When the (101) surface of Ti-Rh-Pt compound Ti₃RhPt₂ (#123) (10.9 Å thick film) is calculated with DFT (r2SCAN), the work function is 4.36 eV.

We ran LAK on Nb4MoCN4 (P3m1) and found that its density of states within about 0.4 eV of the Fermi level is 0.155 states/eV per atom.

When Nb substituting for Ta in TaCl4 (C2/m) (1 in 12) is calculated with PET-OMat-S+D3(BJ) (machine-learned potential), the substitution energy is 0.28 eV.

We ran DFT (r2SCAN) on Mg(Al) in B8 AlP (site fraction 1/18) and found that its lattice constant a is 3.599 Å, its lattice constant c is 5.723 Å, its mean distance from the doped site to its 6 nearest neighbours is 2.572 Å and its change in volume per atom is 0.756 %.

When RbBeCl₃ (rubidium beryllium chloride) (#36) is calculated with DFT-PBEsol, the formation energy is -1.75 eV/atom.

When the Y-Sc-Ir compound Y₃ScIr₄ (#123) is calculated with vdW-DF2 (remark: doubtful), the density of states within about 0.2 eV of the Fermi level is 0.355 states/eV per atom.

We ran hybrid DFT (HSE06) on cuprite Cu₂O and found that its calculated widest gap near the Fermi level is 2.034 eV and its calculated gap between filled and empty levels is 2.034 eV. Experiment gives Cu2O (Pn-3m) a band gap of 2.2 eV (cuprite).

When S(O) (next to 2 Al, 1 Mg and 1 Zn) in MgZnAl₄O₈ (magnesium zinc aluminum oxide) (#160) (site fraction 1/16) is calculated with DFT (r2SCAN) (remark: doubtful), the substitution energy is 5.58 eV.

We ran DFT (r2SCAN) on NiFe₂Se₄ (nickel iron selenide) (#12) (remark: doubtful) and found that its magnetic moment is 0.69 μB/atom.

When the (110) surface of BaCaZnAs2 (Cmc21) (12.5 Å film) is calculated with PET-OMat-S (machine-learned potential), the surface energy is 0.72 J/m2.

We ran r²SCAN+rVV10+SOC on the (010) surface of Y2Cu2O5 (C2/m) (3.9 Å film) and found that its electron affinity is 4.51 eV.

We ran WC on the (110) surface of Nb8Sn (I4/mmm) (13.9 Å film) and found that its density of states within about 0.2 eV of the Fermi level is 1.224 states/eV per atom.